Crystal & Symmetry & Functional & Remark & Magnetic moment per atom [Bohr magnetons per atom] \\
\hline
KCu₂TaS₄ & P2, monoclinic & r2SCAN+rVV10 & - & 0.00 \\
Li4(BH4)I3 & P63mc & r²SCAN & - & 0.00 \\
AgNbO3 & R-3c & r²SCAN & - & 0.00 \\
Pa₃Ru₃Ga₈ & Immm, orthorhombic & r²SCAN & the magnetic order is undecided & 0.08 \\
Bi₂CdTcO₆ & R3, rhombohedral & vdW-DF3-opt2 & - & 0.00 \\
AlC₂O₃ & C2/m, monoclinic & r2SCAN+rVV10 & - & 0.00 \\
LiN₂ & P6₃/mmc, hexagonal & r²SCAN & - & 0.00 \\
ThGeTe₄ & Cmc2₁, orthorhombic & HSE06+D3 & - & 0.00 \\
Li₂VO₂N & C2/c, monoclinic & r2SCAN+rVV10 & - & 0.00 \\
CaMg2 & P63/mmc & GGA-PBE & - & 0.00 \\
TmHg₄Tl₃ & Im3̄m, cubic & r²SCAN & 4f moments left out & 0.00 \\
ReAlSi & Imm2 & r²SCAN & - & 0.00 \\
LaYIr2H4 & Amm2 & r²SCAN & - & 0.00 \\
GeBr2 & P-3m1 & r2SCAN+D4 & - & 0.00 \\
Li₂ScIn & Fm3̄m, cubic & GGA-PBEsol & - & 0.00 \\
Li₂TiP₂ & I4̄2d, tetragonal & r2SCAN+rVV10 & - & 0.00 \\
Li₄Zn₃Ga & P4̄m2, tetragonal & r²SCAN & - & 0.00 \\
AgBiS₂ & R3̄m, rhombohedral & LDA & - & 0.00 \\
TlI-type SnS & - & r2SCAN+rVV10 & - & 0.00 \\
KCrTe & P4/nmm, tetragonal & r2SCAN+rVV10 & - & 0.00 \\
CaSb₂O₄ & C2/m, monoclinic & r2SCAN+rVV10 & - & 0.00 \\
LiAlSiO₄ & I4̄, tetragonal & HSE & - & 0.00 \\
LiSbS₂ & C2/c, monoclinic & r²SCAN & - & 0.00 \\
Nb₃Mo₃SnSi & R3, rhombohedral & r2SCAN+rVV10 & - & 0.00 \\